[DFT (r2SCAN)] rhombohedral LuMg2Cr3S8 (R-3m), (21-31) facet: specific surface energy = 0.91 J/m²
[r2SCAN+rVV10] MgCd2ZnTe4 (I-4), (102) surface: specific surface energy = 0.41 J/m²
[r2SCAN+rVV10] triclinic CuC6N2H16Br4 (P-1) (remark: the magnetic order is undecided): maximum atomic magnetic moment μ_max = 0.51 μB, magnetization = 0.00 T, energy gain of the FM state over the most stable alternative spin configuration = 0.0 meV per magnetic atom
[r2SCAN+U] Fe21O23 (P1): net spin moment = 0.00 μB per atom